Calculated properties

Crystal	Case	Functional	Remark	Result
amorphous InGaZnO4 of low density (4.75 g/cm³)	H on metal at interstitial H (charge -1)	r2SCAN meta-GGA	such values missed their lab check, which had only other elements; a learned potential made the glass; some sites aren't minima in HSE06; some sites include a lasting rearrangement of the glass; most sites probably have a lower form	size of the quadrupole coupling C_Q of ²H (mean over the 7 sites where it's bonded to 1 In) 0.055 MHz; size of the quadrupole coupling C_Q of ²H (mean over the 3 sites where it's bonded to 1 In and 1 Zn) 0.054 MHz
non-crystalline In–Ga–Zn oxide with [In]:[Ga]:[Zn] = 1:3:2	H on metal at an O vacancy holding two H (charge +2)	r2SCAN meta-GGA	such values missed their lab check, which had only other elements; a learned potential made the glass; some sites include a lasting rearrangement of the glass	absolute ²H quadrupole coupling constant C_Q, averaged over 6 sites 0.068 MHz; lower end of the range of ²H C_Q magnitudes at 6 sites 0.031 MHz; largest ²H NMR quadrupolar coupling magnitude C_Q in a set of 6 sites 0.104 MHz; SD (1σ) of abs(C_Q) for ²H over 6 sites 0.025 MHz